Crystal & Case & Functional & Remark & Result \\
\hline
bare amorphous Al2O3 & surface O atom (bonded to 2 Al, and to Si of the adsorbate; 0.2 Å above the adsorbate-free surface's top heavy atom) beside reacted SiMe3(NMe2) (split into C4H12NSi (on Al and O) and CH3 (on Al)), coverage 0.90 per nm² & HSE06 ΔSCF on r2SCAN+rVV10 geometries & its lab check passed, but had no case like this; one small patch, and a learned potential made the glass; other products may be lower & E$_{B}$(O 1s) (adsorbate-free surface E$_{vac}$ = 0, calibrated to one experimental line) 537.54 eV; O 1s core-level shift with respect to the substrate line 0.72 eV \\
Ru(0001) with 1 ML of H in fcc sites & O atom (in a molecule with no bond to the surface; bonded to C) of intact adsorbed benzaldehyde, coverage 0.99 per nm² & PBEsol ΔSCF on r2SCAN+rVV10 geometries & its lab check passed, but had no case like this; a charge-transfer final state, so the main line may lie higher & O 1s core-level binding energy relative to E$_{F}$ (calibrated against one experimental peak) 530.61 eV \\
hydroxylated monoclinic HfO$_{2}$($\bar{1}$11) surface (2.3 terminal OH/nm², 2.3 bridging OH/nm²) & O atom (in C2CoNO3; bonded to C; one of 2 alike) of the adsorbed product of the step Co(CO)3(NO) → Co(CO)2(NO)* + CO, coverage 0.76 per nm² & HSE06 ΔSCF on r2SCAN+rVV10 geometries & its lab check passed, but had no case like this; the product may have lower forms; less sure, as electrons probably drifted into a level that the hole pulls down & E$_{B}$(O 1s) (adsorbate-free surface E$_{vac}$ = 0, calibrated to one experimental line) 538.40 eV; O 1s core-level shift with respect to the substrate line 3.21 eV \\
(101) surface of α-cristobalite SiO$_{2}$ with a single-silanol density of 4.9 nm⁻² & surface O atom (bonded to Si, and to Mn of the adsorbate; accepting an H bond from O; 0.4 Å below the adsorbate-free surface's top heavy atom) beside the adsorbed product of the step O-H* + MnCp2 → O-Mn(C5H5)* + CpH, coverage 0.61 per nm² & r2SCAN ΔSCF on r2SCAN+rVV10 geometries & its lab check passed, but had no case like this; the product may have lower forms & E$_{B}$(O 1s) (adsorbate-free surface E$_{vac}$ = 0, calibrated to one experimental line) 536.21 eV; O 1s core-level shift with respect to the substrate line -1.77 eV; O 1s core-level shift excluding final-state screening, relative to the same line of the substrate -1.14 eV; final-state term of ΔE$_{B}$(O 1s) relative to the substrate peak -0.63 eV \\
hydroxylated wurtzite ZnO(0001), with 5.6 bridging OH per nm² & O atom (bonded to C, and to Zn of the surface; accepting an H bond from O; one of 2 alike) of intact adsorbed CO2, coverage 0.92 per nm² & PBEsol ΔSCF on r2SCAN+rVV10 geometries & the slab has an unscreened polarization field; the slab's own field lowers the top's lines by roughly 0.2 eV against the substrate's; a bond of the surface opens & E$_{B}$(O 1s) (adsorbate-free surface E$_{vac}$ = 0, calibrated to one experimental line) 534.48 eV; O 1s core-level shift with respect to the substrate line 0.96 eV \\
hydroxylated monoclinic ZrO2(-111), with 4.5 bridging OH per nm² & surface O atom (bonded to 3 Zr, and to Ta of the adsorbate; 0.9 Å below the adsorbate-free surface's top heavy atom) beside the adsorbed product of the step O-H* + Ta(NtBu)(NEt2)3 → O-Ta(NtBu)(NEt2)2* + HNEt2, coverage 0.75 per nm² & PBEsol ΔSCF on r2SCAN+rVV10 geometries & its lab check passed, but had no case like this; the product may have lower forms & E$_{B}$(O 1s) (adsorbate-free surface E$_{vac}$ = 0, calibrated to one experimental line) 534.77 eV; O 1s core-level shift with respect to the substrate line -0.06 eV \\
clean Mo(110) surface & O atom (bonded to C, and to 2 Mo of the surface) of intact adsorbed HCHO, coverage 0.89 per nm² & RPBE ΔSCF on r2SCAN+rVV10 geometries & - & O 1s core-level binding energy relative to E$_{F}$ (calibrated against one experimental peak) 531.26 eV \\